According to PBEsol+DMFT, TiTaCoSi₂ (I4̄m2) has a largest lasting moment of a d shell in the paramagnet of 0.624 μB, a largest instantaneous moment of a d shell of 1.648 μB and a mass enhancement of the quasiparticles of 1.527.
At the optB88-vdW level, Zr3TaSi4C8 (P1) shows a density of states within about 0.4 eV of the Fermi level of 0.196 states/eV per atom.
At the rigid-ion Morse (force field) level, NiTiO₃ (R32) ((0001)-plane biaxial strain: -4.5%) (remark: not the ground state) shows an energy relative to the unstrained cell of 57.17 meV/atom and a mean in-plane stress, positive in tension of -21.19 GPa.
At the HSE06 level, Ti2ZrMoS8 (P2/m) shows a density of states within about 0.4 eV of the Fermi level of 0.107 states/eV per atom, a spin polarisation near the Fermi level of 78.78 % and a largest spin moment on one atom of 1.499 μB.
According to SevenNet-l3i5 (machine-learned potential), Mn₃Pt₂PdNi₆ (Pmm2) has a bulk modulus of 174 GPa.
According to PBEsol, TiCo6Pt5 (Cmmm) has an energy of formation of -0.2 eV/atom.
According to MACE-MPA-0 (machine-learned potential), Cu₂CdGeS₃Te (Cm) has a shear modulus (Hill average) of 19.53 GPa, a Young's modulus (Hill average) of 52.44 GPa, a Poisson's ratio (Hill average) of 0.342, a longitudinal speed of sound in a polycrystal of 4.057 km/s, a transverse speed of sound in a polycrystal of 1.987 km/s and an elastic Debye temperature of 235.4 K.
According to PBEsol, ZrMoSn₂S₈ (C2/m) ([100] axis strained uniaxially by +1.2%) has a density of states within about 0.4 eV of the Fermi level of 0.461 states/eV per atom, an energy relative to the unstrained cell of 0.557 meV/atom and a uniaxial stress, positive in tension of 0.794 GPa.